Simulation summary

| crystal | symmetry | system | theory | remark | Voronoi atomic spin population ρ [electrons] |
|---|---|---|---|---|---|
| silicon-I | - | Sn-H pair (Sn(Si)–H(i)), charge 0, spin 1/2, about C3v symmetry, nucleus: Sn with 4 Si at 2.55 to 2.83 Å, part of the defect and with the most spin | DD-PBE0 on HSE06 geometries | this charge is never the stable one; sensitive to the k-mesh | 0.240 |
| 4H-SiC | P63mc | O on C's site next to a vacancy of Si, 4H polytype, charge 0, spin 1, on the hexagonal site of C and the quasi-cubic site of Si, about Cs symmetry, nucleus: C with 3 Si at 1.82 to 1.84 Å, with the most spin, mean of 2 alike | r2SCAN on HSE06 geometries | - | 0.570 |